Calculations on one impact of a neutral 15 eV Ar atom on clean Si(100)-p(2×2) (buckled dimers) + 10.2 Cl/nm² (normal incidence at 0 K, aimed 0.1 Å off the highest Si, the path missing an Cl 1.0 Å above the top by 1.85 Å and a top-level Si by 0.10 Å) with r2SCAN molecular dynamics (remark: not checked against measurements; one trajectory, not a mean) yield a rotational and vibrational kinetic energy of the SiCl3 ejected from the front (as it comes clear) of 0.57 eV.